First-principles data

Crystal & Space group & observed & Method & Remark & TO phonon at Γ [cm⁻¹] \\
\hline
ZrSnS$_{3}$ & Pnma & - & HSE06 & the highest polar mode's & 340 \\
ceria (CeO$_{2}$) & Fm$\bar{3}$m & zone-centre TO phonon 274 cm⁻¹ (F1u mode) & HSE06+D3 & - & 285 \\
wulfenite (PbMoO4) & I41/a & - & r²SCAN+D4 & the highest polar mode's & 768 \\
cubic strontium chloride & - & zone-centre TO phonon 147 cm⁻¹ (fluorite) & PBEsol & - & 141 \\
rock-salt RbCl & Fm-3m & zone-centre TO phonon 116 cm⁻¹ (infrared reflectivity oscillator fit) & PBE+D3 & - & 115 \\
NaCl-type strontium sulfide & - & zone-centre TO phonon 185 cm⁻¹ & rev-vdW-DF2 & - & 186 \\
scheelite-type CaMoO4 & I41/a & - & HSE06+D3 & the highest polar mode's & 823 \\
Ag2WO4 & Pnn2 & - & PBE & the highest polar mode's & 851 \\
ilmenite magnesium titanate & - & - & RPBE & the highest polar mode's & 675 \\
2H-SnS2 & P-3m1 & - & PBE0 & the highest polar mode's & 356 \\
cubic boron arsenide & - & zone-centre TO phonon 704 cm⁻¹ (zincblende, 11B-dominated mode in natural-isotope BAs, no LO-TO splitting observed, Raman spectroscopy) & BLYP & - & 653 \\
2H-tungsten diselenide & P6$_{3}$/mmc & - & r²SCAN0 & the highest polar mode's & 324 \\